{"formula": "MnH2CPO6", "sg": "C2/m", "xc": "r2SCAN+U", "E_hull [meV per atom]": 25, "density [g/cm3]": 2.81}